Computed values

At the HSE12s level, Cl6LaNa3 (10-10) (R-3) (slab thickness = 8.1 Å) shows an IP of 7.9 eV. At the MACE-MPA-0 (machine-learned potential) level, Cd5S4Se (R-3m) shows a Voigt–Reuss–Hill shear modulus of 29.36 GPa, a VRH Young's modulus of 76.97 GPa, an elastic tensor component C11 of 105.7 GPa, an elastic tensor component C12 of 48.02 GPa, an elastic tensor component C13 of 49.14 GPa and an elastic tensor component C33 of 106.4 GPa. According to HSE06, the (110) surface of TiRhCoZn (F-43m) (4.2 Å film) has a calculated bandgap energy of 0.0 eV. According to PBEsol+DMFT, GeHfTi (001) (I4/mmm) (slab thickness = 7.4 Å) has a largest lasting magnetic moment of any d shell in the paramagnetic regime of 0.274 Bohr magnetons, a largest instantaneous d-shell magnetic moment of 1.640 Bohr magnetons and a mass enhancement factor of 1.150. At the r²SCAN level, CuGa5Pd6 (001) (P2/m) (slab thickness = 6.1 Å) shows a work function φ of 4.7 eV. At the LDA level, a tellurium-for-chlorine substitution in a sheet of Cl2HfS2 (1 out of 12) (remark: doubtful: it includes the strain energy of another functional's geometry) shows an energy of substitution of 3.4 eV. According to r²SCAN+rVV10, a chromium-for-iron substitution in Fe3IrSc2 (P6_3/mmc) (1 out of 18) (remark: doubtful: the run may have ended in a false, metastable or unconverged electronic or spin state) has a density of states within about 0.4 eV of the Fermi energy of 0.859 states/eV per atom, an electron spin polarization in an energy window around EF of 1.42 %, a total spin magnetic moment of the cell of 1.262 Bohr magnetons and a maximum local spin moment of 2.784 Bohr magnetons. According to PBEsol, a neutral vacancy on the arsenic sublattice (site 1 of 2) in As2Co2O7 (P1) (33-site supercell, all Δμ = 0 relative to the elemental phases) (remark: not the ground state) has a formation energy E_f of 3.6 eV. According to HSE03, Hf substituting for Ta (site 2 of 2) in Ta4TiC5 (R-3m) (1 in 16) has a density of states within about 0.4 eV of the Fermi energy of 0.263 states/eV per atom. According to TASK, GdAlO3 perovskite (Pnma) has a maximum local spin moment of 6.751 Bohr magnetons. Measurements on GdAlO3 (Pnma) find an ordered moment of 6.1 μB (for Gd, below 0.83 of the Néel temperature, neutron diffraction). At the rVV10 level, AgGeS2Se (C2/m) shows a lowest optical phonon frequency at Γ (imaginary shown as negative) of 24.98 cm^-1. According to r²SCAN, a neutral Li interstitial in BaMnS2O8 (P321) (36-atom cell) has a calculated max. energy gap near EF of 3.584 eV and a calculated gap between the highest occupied and lowest unoccupied levels of 0.000 eV.